According to DFT-r2SCAN, Va_As (q = 0) (site 3 of 3) in As3Ga3In5Sb5 in Cm (relative to the pure elements, supercell of 32 atoms) (remark: doubtful) has a formation energy of 2.5 eV.
According to rVV10, a neutral Zr-on-Ti antisite in ZrTiTe4 in P2/m (24-atom cell, from the pure elements) has a formation energy of -0.6 eV.